Computed values

SiO₂/Si(110), Si atom (bonded to 3 Si at 2.36 to 2.41 Å; 2.1 Å from the defect's centre; 3.2 Å into the Si from the interface) at a Si vacancy (charge -2; 4.8 Å into the Si from the interface) in a stack by PBEsol ΔSCF on HSE06 geometries (remark: atoms' shifts narrowly missed their lab check; one small model of the interface; the frozen core made Si's shifts 12% too large in test molecules) → core-level Si 2p binding-energy shift (relative to the mean line inside the Si without the defect) -0.87 eV, initial-state part of the Si 2p shift (relative to the mean line inside the Si without the defect) -0.76 eV, final-state (screening) part of the Si 2p shift (relative to the mean line inside the Si without the defect) -0.11 eV